compound & system & method & remark & 0 K thermochemical threshold energy [eV] \\
\hline
gas-phase dissociative ionization e⁻ + NEtMe → CH3NCHCH3 + H⁺ + 2 e⁻ & parent molecule: ethylmethylaminyl radical & PBE0-D3(BJ)//ωB97X-D3(BJ) & not checked against measurements & 14.98 \\
the gas-phase dissociative ionization e⁻ + Mo(NtBu)2H → Mo(NtBu)H + NtBu⁺ (rearranged) + 2 e⁻ & - & ωB97M-V//ωB97X-D3(BJ) & not checked against measurements; the double hybrid and the other functionals disagree & 10.68 \\
the gas-phase dissociative electron attachment e⁻ + CH3CF3 → CF3⁻ + CH3 & parent molecule: 1,1,1-trifluoroethane & CCSD(T)//ωB97X-D3(BJ) & not checked against measurements & 2.61 \\
the gas-phase ion-pair formation e⁻ + Si(CH2Ph)F3 → Si(CH2Ph)F2⁺ (rearranged) + F⁻ + e⁻ & - & B2GP-PLYP-D3(BJ)//ωB97X-D3(BJ) & not checked against measurements & 10.41 \\